First-principles data

## DyFe4Si2 (space group P4_2/mnm, no. 136), (1 0 0) face, 7.0-Å-thick slab
PBEsol results
workfunction: 4.6 eV

## Co4Ni3Pt (space group R3m, no. 160), (11-20) face, 6.3-Å-thick slab
r2SCAN results
workfunction: 4.6 eV

## AlCo4W (space group P-3m1, no. 164), (10-10) face, 4.0-Å-thick slab
r2SCAN+rVV10 results
workfunction: 4.6 eV

## Co2Pt (space group C2/m), (100) surface, 11.6 Å film
HSE06 results
workfunction: 4.4 eV

## InTeS (space group Cmcm), (100) surface, 7.8 Å film
HSE06 results
workfunction: 5.2 eV

## N5Nb2Zr3 (space group C2/m, no. 12), (1 1 0) face, 12.0-Å-thick slab
BEEF-vdW results
workfunction: 3.7 eV

## AlCoIr2 (space group P3m1, no. 156), (11-20) face, 8.1-Å-thick slab
r2SCAN results
remark: doubtful
workfunction: 4.6 eV

## Ag2Au2La (space group I4/mmm, no. 139), (1 0 1) face, 11.5-Å-thick slab
LDA results
workfunction: 4.5 eV

## TiTaMo2 (space group P4mm), (110) surface, 6.7 Å film
mBEEF results
workfunction: 4.7 eV

## Hf2PdCu2 (space group P4/mbm), (100) surface, 3.4 Å film
vdW-DF-C09 results
workfunction: 3.9 eV

## LuO2Sc (space group R-3m, no. 166), (11-20) face, 3.5-Å-thick slab
r2SCAN results
workfunction: 2.6 eV

## Ag2Ba3Sn2 (space group C2/m, no. 12), (0 1 0) face, 9.9-Å-thick slab
LDA results
workfunction: 2.2 eV

## Hf2Te6V (space group C2/m, no. 12), two-dimensional (2D) nanosheet, 1L
rVV10 results
workfunction: 5.1 eV

## Ba4PtP (space group C2/c), (001) surface, 9.5 Å film
r2SCAN results
workfunction: 2.3 eV

## Co2NiSi5V (space group Imm2, no. 44), (1 0 0) face, 7.5-Å-thick slab
v2-sregTM results
workfunction: 4.8 eV

## Pt2RhTi3, (110) surface slab, thickness ≈ 8 Å, indexed as {110} in the underlying tetragonal cell, Au substituted for the outermost Pt
PBEsol results
workfunction: 4.4 eV

## BaCa2Sn (space group Cmcm, no. 63), (0 0 1) face, 4.5-Å-thick slab
HSE06 results
workfunction: 2.3 eV

## IrPd8 (space group I4/mmm, no. 139), (0 0 1) face, 7.7-Å-thick slab
r2SCAN results
workfunction: 5.1 eV

## Al3Co2Mn (space group P4/mmm, no. 123), (1 1 0) face, 8.0-Å-thick slab
LDA results
workfunction: 4.8 eV

## PPd8Si2 (space group C2/m, no. 12), (1 1 0) face, 3.9-Å-thick slab
r2SCAN results
workfunction: 4.5 eV

## MgPdSr (space group Pnma, no. 62), (1 0 0) face, 11.3-Å-thick slab
r2SCAN results
workfunction: 3.7 eV

## InNTi2 MAX phase, (10-10) face, 10.6-Å-thick slab
HISS results
workfunction: 3.6 eV

## Rh3Ru, (100) surface slab, approximately 8 Å thick, with Os on the outermost Ru sites
HSE06 results
workfunction: 5.3 eV

## Au6Ag5Sn, (010) film, about 9 Å thick ({11-20} on the underlying hexagonal axes), with Cu for the outermost Ag
PBEsol results
workfunction: 4.8 eV